First-principles data

HISS gives interstitial O near the interface of Al2O3 on GaN(0001) (0.1 Å into the amorphous Al2O3 from interface 2, the N face, (000-1), of GaN against Al2O3, bonded to 3 Al at charge 0, bonded to 3 Al at charge -2) (remark: one site in one model; a metastable level in HSE06; includes a wider rearrangement of the stack; the defect moves or rebonds away from this site; not converged with the cell's size; its depth differs with its charge; the same calculation in HSE06 missed its lab check) a 0/-1 CTL relative to the GaN VBM of 2.57 eV and a -1/-2 CTL relative to the GaN VBM of 1.38 eV.
binary-encounter-Bethe (BEB) theory on G0W0 levels//ωB97X-D3(BJ) predicts that gaseous HfCl4(SMe2) (name: tetrachloro(dimethyl sulfide)hafnium) (remark: not checked against measurements) has a maximum total EI cross section of 27.7 Å² and an energy of the electron-impact ionisation cross-section maximum of 68 eV.